At the r²SCAN+rVV10 level, C12H16Cs2N12O16Zn in No. 12 (remark: elastically unstable) shows an elastic stiffness constant C11 of 47.3 GPa, an elastic stiffness constant C12 of 30.1 GPa, an elastic stiffness constant C13 of 24.3 GPa, an elastic stiffness constant C22 of 77.1 GPa, an elastic stiffness constant C23 of 15.5 GPa and an elastic stiffness constant C33 of 29.1 GPa.
According to r2SCAN, Ca3CuZn3 in No. 12 has an elastic stiffness constant C11 of 56.8 GPa, an elastic stiffness constant C12 of 34.2 GPa, an elastic stiffness constant C13 of 29.4 GPa, an elastic stiffness constant C22 of 56.2 GPa, an elastic stiffness constant C23 of 37.7 GPa and an elastic stiffness constant C33 of 64.9 GPa.